## BaSrAsI (R3m, #160)
AFQMC results
cohesive energy per atom: 3.658 eV atom⁻¹

## ordered BeSe0.5Te0.5 (P-4m2, #115)
AFQMC results
cohesive energy per atom: 3.741 eV atom⁻¹

## aluminum telluride (Al2Te3) (Imm2, #44)
AFQMC results
cohesive energy per atom: 3.432 eV atom⁻¹
lab value: Al2Te3 (phase not stated): cohesive energy 3.36 eV per atom (heats of formation)

## Cs2BaH4 (I4/mmm, #139)
AFQMC results
cohesive energy per atom: 2.168 eV atom⁻¹

## calcium fluorobromide (CaBrF) (F-43m, #216)
AFQMC results
cohesive energy per atom: 4.242 eV atom⁻¹

## ordered Al2Sn0.5Si0.5Se (I-4, #82)
AFQMC results
cohesive energy per atom: 3.808 eV atom⁻¹

## Tl2H2I3Br (Fmm2, #42)
AFQMC results
cohesive energy per atom: 2.302 eV atom⁻¹

## InSeF (C2/m)
AFQMC results
cohesive energy per atom: 3.560 eV atom⁻¹

## AsNO (P32, #145)
AFQMC results
cohesive energy per atom: 3.783 eV atom⁻¹

## ordered In0.25Al0.75As (Amm2, #38)
AFQMC results
cohesive energy per atom: 3.683 eV atom⁻¹

## LiMgH3 (R3c, #161)
AFQMC results
cohesive energy per atom: 2.417 eV atom⁻¹

## tin disulfide (SnS2) (I-42d, #122)
AFQMC results
cohesive energy per atom: 3.577 eV atom⁻¹
lab value: SnS2 (P-3m1): cohesive energy 3.49 eV per atom (heats of formation)

## ordered Cs0.5Rb0.5KS (P4mm, #99)
AFQMC results
cohesive energy per atom: 2.758 eV atom⁻¹

## ordered Ba0.5Ca0.5Se (R-3m, #166)
AFQMC results
cohesive energy per atom: 4.538 eV atom⁻¹

## AlB2As3 (P3m1, #156)
AFQMC results
cohesive energy per atom: 4.161 eV atom⁻¹

## strontium carbonate (SrCO3) (R3m, #160)
AFQMC results
cohesive energy per atom: 5.916 eV atom⁻¹

## InBiSe2 (R3m, #160)
AFQMC results
cohesive energy per atom: 3.012 eV atom⁻¹

## RbAgC2 (P4/mmm, #123)
AFQMC results
cohesive energy per atom: 4.363 eV atom⁻¹

## CsRbI2 (P-6m2)
AFQMC results
cohesive energy per atom: 2.808 eV atom⁻¹

## ordered CaSe0.5Te0.5 (R-3m, #166)
AFQMC results
cohesive energy per atom: 4.235 eV atom⁻¹

## RbGeP (R3m, #160)
AFQMC results
cohesive energy per atom: 3.099 eV atom⁻¹

## RbIF2 (C2/m, #12)
AFQMC results
cohesive energy per atom: 2.929 eV atom⁻¹

## NaLiO2 (P-6m2)
AFQMC results
cohesive energy per atom: 3.256 eV atom⁻¹

## Ca2NCl (R-3m)
AFQMC results
cohesive energy per atom: 4.228 eV atom⁻¹

## MgAl2SiO6 (R-3)
AFQMC results
cohesive energy per atom: 6.092 eV atom⁻¹

## AlPS3Se (P1, #1)
AFQMC results
cohesive energy per atom: 3.766 eV atom⁻¹

## B2PN (Amm2, #38)
AFQMC results
cohesive energy per atom: 5.351 eV atom⁻¹

## Ca2SeS2 (C2/m, #12)
AFQMC results
cohesive energy per atom: 4.186 eV atom⁻¹

## Tl2HSI (P4mm, #99)
AFQMC results
cohesive energy per atom: 2.736 eV atom⁻¹

## CuSiAsS (R3m)
AFQMC results
cohesive energy per atom: 3.985 eV atom⁻¹

## ordered Zn0.5Hg0.5O (R-3m, #166)
AFQMC results
cohesive energy per atom: 2.818 eV atom⁻¹

## germanium monoxide (GeO) (P21/m, #11)
AFQMC results
cohesive energy per atom: 4.450 eV atom⁻¹